crystal; case; functional; remark; thermodynamic energy threshold E_thr at 0 K [eV]
dissociative electron attachment to gas-phase C2F6 yielding CF3⁻ + CF3; parent molecule: hexafluoroethane; B2GP-PLYP-D3(BJ)//ωB97X-D3(BJ); not checked against measurements; 2.34
gas-phase dissociative ionization e⁻ + B(vinyl)Cl2 → BCl2 + C2H3⁺ + 2 e⁻; -; CCSD(T)//ωB97X-D3(BJ); not checked against measurements; 13.59
gas-phase dissociative ionization e⁻ + PMe3 → PMe2⁺ + CH3 + 2 e⁻; -; CCSD(T)//ωB97X-D3(BJ); not checked against measurements; 11.05
dissociative (e, 2e) ionization of an isolated GeH2(GeH3) molecule into free GeH3 and the loosely bound complex GeH2⁺; -; PBE0-D3(BJ)//ωB97X-D3(BJ); not checked against measurements; 10.82
ionizing electron–Co(CO)2(NO)(PH3) collision in the gas phase that yields the Co(CO)2(PH3) cation, a neutral NO fragment and 2 free electrons; -; B2GP-PLYP-D3(BJ)//ωB97X-D3(BJ); not checked against measurements; 8.19
the gas-phase ion-pair formation e⁻ + SiF3(NiPr2) → SiF2(NiPr2)⁺ + F⁻ + e⁻; -; r2SCAN-D4//ωB97X-D3(BJ); not checked against measurements; 10.34
gas-phase dissociative electron attachment e⁻ + InH(OtBu) → InH⁻ + OtBu; -; ωB97M-V//ωB97X-D3(BJ); not checked against measurements; 1.64
the gas-phase dissociative electron attachment e⁻ + GaFBr → GaBr⁻ + F; -; r2SCAN-D4//ωB97X-D3(BJ); not checked against measurements; 2.90